Calculations on Co$_{2}$SnV (Fm$\bar{3}$m) with DFT (PBE) yield a theoretical E$_{g}$ of 0.00 eV. Measurements on As2Fe4O11 (P-1) find a density of 4.862 g/cm³ (angelellite, X-ray density from cell). Calculations on angelellite (As$_{2}$Fe$_{4}$O$_{11}$) with r2SCAN+U yield a density of 4.78 g/cc. Calculations on NbNi8Te2 (P-3) with r2SCAN+rVV10 yield a mean atomic volume of 15.6 Å^3/atom. Calculations on Ti3Ni2Be7 (R-3m) with DFT (r2SCAN) yield a max. atomic moment of 0.87 μB, a magnetisation μ$_{0M}$ of 0.28 T, an absolute value of the spin polarization at E$_{F}$ of 8 % and an energy of the lowest non-ferromagnetic order relative to the ferromagnetic state of 29 meV per magnetic atom. Calculations on AuS$_{2}$Tl (P4/mbm) with hybrid DFT (HSE06) yield a mean atomic volume of 25.9 Å^3/atom. Calculations on AcNbO$_{4}$ (I4$_{1}$/a) with DFT (r2SCAN) yield an ε$_{elec}$ from r2SCAN of 4.00. With DFT (r2SCAN), we obtain for BePTi$_{2}$ (Pmn2$_{1}$) a shear modulus G of 122 GPa and an elastic modulus (E) of 292 GPa. Calculations on Au$_{7}$PPd$_{2}$ (Cmcm) with DFT (r2SCAN) yield a density of 15.96 g/cc, a decomposition energy (negative if stable) of 77 meV/atom, a cohesive energy (E$_{coh}$) of 3.63 eV per atom and an electronic density of states at the Fermi level N(E$_{F}$) of 0.31 per eV per atom. Calculations on BOs$_{3}$SiTa (P$\bar{6}$2m) (compare: mixture) with DFT (PBE) yield a band-gap energy calculated with the Perdew–Burke–Ernzerhof functional of 0.00 eV. With r2SCAN+rVV10, we obtain for S$_{3}$TiTl$_{2}$ (P2$_{1}$/m) a mean atomic volume of 23.2 Å^3/atom. With r2SCAN+rVV10, we obtain for As$_{2}$Be$_{2}$O$_{7}$ (Pm) a bulk modulus K of 133 GPa. With DFT (PBE), we obtain for F$_{2}$O$_{3}$Si$_{2}$ (Fdd2) a mean atomic volume of 17.1 Å^3/atom.